Computed values

Compound & Symmetry & System & Method & Result \\
\hline
TiB2 & P6/mmm & Be on Ti's site & r²SCAN & q$_{Bader}$(Be) 1.69 e; Be magnetic moment 0 μB; Ω$_{rel}$ -1.8 Å3; nearest Be–B separation 2.06 Å; nearest Be–Ti separation 2.62 Å \\
Mo$_3$Si (trimolybdenum silicide) & #223 & Be interstitial migration & r²SCAN & net Bader charge of the Be atom in the transition state 1.16 e; m_Be at the TS 0 μB; transition-state relaxation volume 11.7 Å3; closest Be-Si contact in the saddle-point configuration 2.03 Å; closest Be-Mo contact in the saddle-point configuration 2.05 Å \\
Nb (niobium) & #229 & Be interstitial migration & r²SCAN & beryllium Bader net charge in the minimum-energy state 0.05 e; μ(Be) in the lowest-energy state 0 μB; defect relaxation volume in the ground state 13.1 Å3; nearest beryllium-niobium separation in the lowest-energy state 2.21 Å \\
hexagonal gallium nitride & - & Be$_{i}$-B$_{Ga}$, charge +2, atom: Be with 4 N at 1.64 to 1.86 Å, 1 B at 1.89 Å and 3 Ga at 2.30 to 2.46 Å, part of the defect & r²SCAN & net Bader charge on Be in the ground state 1.69 e \\
Mo$_2$C (dimolybdenum carbide) & #60 & Be diffusion by exchange with a vacancy, on the Mo site, paired with a V_Mo, axes a < c < b & r²SCAN & beryllium Bader net charge in the minimum-energy state 1.61 e; μ(Be) in the lowest-energy state 0 μB; defect relaxation volume in the ground state -8.8 Å3; nearest beryllium-carbon separation in the lowest-energy state 1.92 Å \\
Ag (silver) & #225 & beryllium on a silver site at a coherent twin boundary (CTB) on (111) & r2SCAN (VASP) & Bader charge of Be at the site nearest the fault plane 0.8 e; distance from Be on the site closest to the fault plane to its nearest Ag neighbor 2.832 Å; off-center displacement of Be at the site closest to the fault plane 0.00 Å; QTAIM charge of Be at a site remote from the fault 0.8 e; distance from Be to its nearest Ag neighbor in the bulk-like region far from the fault 2.832 Å; Be off-site displacement (far from the fault plane) 0.00 Å \\
4H-silicon carbide & #186 & S$_{C}$-Be$_{Si}$, 4H polytype, charge 0, on the C site with 4 Si at 1.89 Å and the Si site with 4 C at 1.89 to 1.90 Å, atom: Be with 3 C at 1.83 to 1.84 Å and 1 S at 2.12 Å, part of the defect & r²SCAN & net Bader charge on Be in the ground state 1.63 e \\